Simulation summary

(2×2)-O_fcc/Ir(111) at θ_O = 0.25, surface Ir atom (bonded to 9 Ir, and to Si of the adsorbate; 1.2 Å below the adsorbate-free surface's top heavy atom) beside reacted SiH2Cl2 (split into ClHSi (on Ir and O), OH (with O from the slab, with no bond to the surface) and Cl (on Ir)), coverage = 0.98/nm2 by r²SCAN ΔSCF on r²SCAN+rVV10 geometries (remark: its lab check passed, but had no case like this; other products may be lower) => core-level Ir 4f7/2 binding energy (from the Fermi level, calibrated to one measured line) 60.56 eV, core-level Ir 4f7/2 binding-energy shift (relative to the substrate's own line) -0.25 eV, initial-state part of the Ir 4f7/2 shift (relative to the substrate's own line) -0.46 eV, final-state (screening) part of the Ir 4f7/2 shift (relative to the substrate's own line) 0.21 eV
the reaction Al(C2H5)3Cl* → Al(C2H5)3* + Cl* on Al/Co-terminated CoAl(110) by RPBE//rev-vdW-DF2 (remark: this method puts whole depositions too far uphill) => reaction energy (each species adsorbed separately) -0.85 eV